Calculated properties

formula & space group & system & functional & total energy per atom referenced to zero strain [meV atom⁻¹] & stress along the uniaxial loading direction (positive for tension) [GPa] \\
\hline
In4PAs3 & No. 160 & -1.2% strain applied along the [11-20] axis & r²SCAN & 1.058 & -1.011 \\